Computed values

1. Sr2Cu2BiSb (space group C2/m): DFT-HSE06 formation energy per atom -0.8 eV per atom
2. Al1 In1 P1 Sb1 (space group P3m1), Bi-for-Sb substitution (Bi_{Sb}) (next to 1 Al and 3 In), 1 in 18: r²SCAN+SOC substitutional energy 0.6 eV